SrMgPdSi2 in #119, cobalt at the palladium position, site fraction 1/5
functional: SCAN+rVV10
remark: doubtful: it includes the strain energy of another functional's geometry
substitution energy: 1.7 eV

La4Ti3O12 in #148, tellurium at the titanium position (site 1 of 2), site fraction 1/6
functional: DFT-HSE06
substitution energy: 9.1 eV

Ba2HgO2Br2 in #12, sulfur at the bromine position, site fraction 1/8
functional: r2SCAN+rVV10
substitution energy: 2.8 eV

La3Ga in #194, aluminum at the gallium position, site fraction 1/6
functional: r2SCAN+SOC
substitution energy: 0.3 eV

A15 Ta3Au in Pm-3n, Fe substituting for Ta, 1 in 24
functional: r2SCAN+rVV10
substitution energy: 0.5 eV

SnSiC2 in #160, aluminum at the tin position, site fraction 1/7
functional: DFT-r2SCAN
substitution energy: -1.9 eV

Hf2Zr2Al2C5 in Cm, Si substituting for Al (4-fold site), 1 in 6
functional: DFT-PBEsol
substitution energy: -0.1 eV

Cd3SSe2 in Cc, As substituting for S, 1 in 6
functional: DFT-r2SCAN
substitution energy: 2.4 eV

YB6 (yttrium hexaboride) in #221, vanadium at the yttrium position, site fraction 1/8
functional: DFT-PBEsol
substitution energy: 4.1 eV

rock-salt SnSe in Fm-3m, Ti substituting for Sn, 1 in 16
functional: DFT-r2SCAN
substitution energy: -0.6 eV

YCu4Ga in #65, zinc at the gallium position, site fraction 1/6
functional: PET-OMat-S (machine-learned potential)
substitution energy: 0.4 eV

ZrV2B2 in #139, tantalum at the vanadium position, site fraction 1/10
functional: DFT-HSE06
substitution energy: 0.8 eV

Li2LaAlO4 in #121, zinc at the lithium position, site fraction 1/8
functional: DFT-PBEsol
substitution energy: 3.9 eV

merenskyite (palladium ditelluride), gallium at the palladium position, site fraction 1/9
functional: MS-PBEl
remark: doubtful: it includes the strain energy of another functional's geometry
substitution energy: 0.9 eV

molybdenum(VI) oxide-II in #11, palladium at the molybdenum position, site fraction 1/8
functional: DFT (LDA)
remark: doubtful: it includes the strain energy of another functional's geometry
substitution energy: 10.1 eV

Ag2HgGeS4 in #121, phosphorus at the sulfur position, site fraction 1/16
functional: r2SCAN+rVV10
substitution energy: 1.4 eV